| crystal | symmetry | case | theory | remark | E$_{surf}$ [J m-2] | experimental value |
|---|---|---|---|---|---|---|
| SrCoAsO$_6$ (11-20) surface | #149 | d$_{slab}$ = 7.3 Å | PBEsol | - | 0.8 | - |
| CoPt4Cu5 | P-1 | (001) surface, 11.3 Å film | HSE06 | doubtful: it includes the strain energy of another functional's geometry | 1.8 | - |
| InAl$_2$P$_2$Sb (100) surface | #44 | d$_{slab}$ = 12.3 Å | LDA | doubtful: it includes the strain energy of another functional's geometry | 0.7 | - |
| rock-salt GaP (001) surface | #225 | d$_{slab}$ = 12.7 Å | PBEsol | - | 0.5 | GaP (zinc-blende, F-43m): surface energy = 1.9 J/m² ((110) face) |